{"compound": "orthorhombic ordered Hg0.6Mg0.4S0.8Se0.2", "space_group": "Imm2", "method": "PBEsol", "average volume per atom [Å³/atom]": 20}
{"compound": "rhombohedral ordered MgHf0.25Zr0.25Ti0.5O3", "space_group": "R3", "method": "r²SCAN", "average volume per atom [Å³/atom]": 11}
{"compound": "orthorhombic MnRh6CdIn4", "space_group": "Cmmm", "method": "PET-OMat-S (machine-learned potential)", "average volume per atom [Å³/atom]": 16}
{"compound": "monoclinic Y5Ta2O12", "space_group": "C2/m", "method": "PBEsol", "average volume per atom [Å³/atom]": 13}